Simulation summary

With r²SCAN, we obtain for BaLaPt8B2 in P6/mmm, #191 an electron occupation of the 5d subshell per platinum atom of 9.0, a Pt 5d-band center vs. EF (occupied states) of -3.38 eV, an electron occupation of the 2p subshell per boron atom of 2.5 and a B 2p-band center vs. EF (occupied states) of -5.25 eV.
Calculations on CdCoGe2O6 in C2/c, #15 with r²SCAN+U yield a net magnetization of 0.00 μB per atom.